Calculated properties

Sn-doped α-Ga₂O₃ (R-3c) with 6.25% of the Ga sites substituted (2.6×10²¹ cm⁻³), periodic array of neutral dopants, at the undoped r2SCAN lattice, site symmetry 3
functional: DFT-r2SCAN
remark: not checked against measurements
mean NN distance dNN of Sn: 2.075 Å
shortest distance from Sn to an atom in its first coordination shell: 2.019 Å
maximum nearest-neighbour distance of Sn: 2.131 Å
off-site displacement of the tin atom: 0.03 Å
average first-shell distance around the replaced atom in the undoped lattice: 1.999 Å